DFT results

- near-interface N dangling bond with mixed back bonds (two Si, one Ga) for Si3N4 on polar-oriented Al0.25Ga0.75N, 1.5 Å into the amorphous Si3N4 from interface 1, the metal face, (0001), of Al0.25Ga0.75N against Si3N4, total charge 0, reaction: N-H + H′2 → N-H′ + HH′: HISS + transition-state theory with a kT/h prefactor (remark: one path at one site in one model; not checked against measurements) log10 of the zero-point-corrected forward rate per second (at 125 °C) -6.1, log10 of the zero-point-corrected forward rate per second (at 400 °C) 1.9, log10 of the zero-point-corrected reverse rate per second (at 125 °C) -6.1, log10 of the zero-point-corrected reverse rate per second (at 400 °C) 1.9
- zinc-blende ZnS in F-43m, no. 216, substitutional lead on the zinc site (PbZn), spin magnetic moments of 0 and 1 μB in charge states +2 and +1, respectively: HSE06 mass-weighted displacement ΔQ between the charge states (+2/+1) 2.03 amu^½ Å, largest displacement of an atom between the charge states (+2/+1) 0.13 Å
- In3AlAs4 in P-43m, Br on As's site, an ordered alloy: HSE06 distance from the Br atom to its nearest neighbour, Al (charge +2) 2.67 Å, displacement of the Br atom from the lattice site (charge +2) 0.06 Å
- HfO2 in Pca21, Zr on Hf's site next to a vacancy of O, charge +1, spin 1/2, on the O site with 3 Hf at a mean 2.10 Å, about C1 symmetry, nucleus: Zr with 6 O at 2.11 to 2.21 Å, part of the defect and with the most spin: PBEsol on HSE06 geometries (remark: the electron may be partly the host's own; the isotropic part lacks core polarization) axial ⁹¹Zr hyperfine coupling b (A∥ = a + 2b) -15.0 MHz
- diffusion of the Si self-interstitial along the coincidence interface of B20 CoSi(001) with TiN(001), matched at 4:9 surface cells, rotated by 0°, TiN strained by -2.4% and -2.4%: r2SCAN (remark: this method missed its lab check; an idealized interface; the host has moments that may be an artifact; not relaxed in its magnetic state; r2SCAN probably overstates its magnetism; the interface was relaxed in a higher electronic state) migration barrier (along [100]) 2.31 eV, migration barrier (along [010]) 2.06 eV
- aqueous-phase rupture of the Si–O linkage by the OH⁻ ion in aluminum silicate modeled as the cluster SiF3-OAl(OH)2(H2O), 3 added explicit waters, c(etchant) = 1 mol/L, along the associative path: ωB97M-V/C-PCM//B3LYP-D4 (remark: this method missed its lab check; includes the metal's uptake of water; the metal may hold too few waters; forms with a further bridge, which can be much lower, were left out) Gibbs energy of the third intermediate relative to the separated reactants (adduct, 25 °C) -84.8 kJ/mol, Gibbs energy of the product complex relative to the separated reactants (25 °C) -75.1 kJ/mol
- a-InGaZnO (In:Ga:Zn = 2:1:2), O atom (of a hydroxyl; neighbours Ga at 1.86 Å (which has 4 O), Zn at 2.00 Å (4 O); H at 0.975 Å; 0.97 Å from the defect) at interstitial H (charge +1; as a hydroxyl; nearest metals Ga at 2.4 Å, Zn at 2.4 Å, Ga at 2.9 Å, Zn at 3.0 Å and In at 3.3 Å): LAK with a full core hole on r2SCAN geometries (remark: such values missed their lab check; a learned potential made the glass) shift of the onset of the O K-edge absorption (relative to the same atom without the defect) 2.34 eV, shift of the centroid of the O K-edge absorption (relative to the same atom without the defect) 1.51 eV
- amorphous Ga-Zn-O with Ga:Zn = 2:1, Ga atom (neighbours O at 1.81, 1.84, 1.84 and 1.89 Å; nearest metal Zn at 2.87 Å; 3.58 Å from the defect) at interstitial H (charge +1; as a hydroxyl; nearest metals Zn at 2.4 Å, Ga at 2.4 Å, Ga at 2.6 Å, Zn at 2.6 Å and Ga at 2.8 Å): HSE06 ΔSCF on r2SCAN geometries (remark: not checked against measurements; a learned potential made the glass; includes a lasting rearrangement of the glass; without the cell's charged background, about 0.2 eV higher per unit of positive charge) core-level Ga 2p binding-energy shift (relative to its element's mean in the defect-free film) 0.12 eV
- O-vacancy defect near the SiO2/Si(001) interface, structure 3, distance to interface 1 = 0.4 Å, in a-SiO2, Si coordination number 2: TASK (remark: one site in one model; the same calculation in HSE06 missed its lab check) effective correlation energy U (charge +1) -3.11 eV
- amorphous In-Zn oxide (In:Zn = 2:1), O atom (neighbours In at 2.12 Å (which has 5 O), In at 2.18 Å (6 O), In at 2.22 Å (5 O), In at 2.23 Å (6 O); 2.38 Å from the defect) at an O vacancy (charge +2; the missing O was bonded to 3 In and 1 Zn; nearest metals Zn at 1.9 Å, In at 2.1 Å, In at 2.4 Å, In at 2.9 Å and In at 3.3 Å), 1 eV broadening, energy scale calibrated to ZnO's measured peak: r2SCAN with half a core hole (remark: such values missed their lab check; a learned potential made the glass; includes a lasting rearrangement of the glass) onset of the O K-edge absorption (where the cross-section reaches 0.25 Mb) 531.29 eV, centroid of the O K-edge absorption (over 528 to 548 eV) 538.31 eV, peak energy of the O K-edge absorption (1st of 2 peaks) 533.4 eV, peak energy of the O K-edge absorption (2nd of 2 peaks) 538.8 eV
- cleavage of the In–N bond by aqueous F⁻ in the In(NH2)2(NH3)-NHIn(NH2)2(NH3) cluster model of InN, 3 extra explicit H2O, [etchant] = 1 M, incoming ligand coordinates to the metal first: ωB97M-V/SMD//B3LYP-D4 (remark: this method missed its lab check; includes the metal's uptake of water; the metal may hold too few waters; forms with a further bridge, which can be much lower, were left out) Gibbs energy of the reactant complex relative to the separated reactants (25 °C) -106.5 kJ/mol, Gibbs energy of the first transition state relative to the separated reactants (In-F forms, 25 °C) -67.1 kJ/mol, Gibbs energy of the intermediate relative to the separated reactants (with the bond whole and a new group other than water on the metal, 25 °C) -89.9 kJ/mol, Gibbs energy of the second transition state relative to the separated reactants (In-N breaks, 25 °C) -63.2 kJ/mol, Gibbs energy of the product complex relative to the separated reactants (25 °C) -77.0 kJ/mol
- clean Cu(111), reaction O2 → O* + O* (dissociative adsorption), lateral cell area of 0.88 nm²: rev-vdW-DF2//r2SCAN+rVV10 (remark: not checked against measurements) adsorption energy before reaction (negative if bound) -0.92 eV, reaction energy (from the separated reactants to the product) -2.98 eV, reaction energy (from the separated reactants to the product, at the best site found) -3.25 eV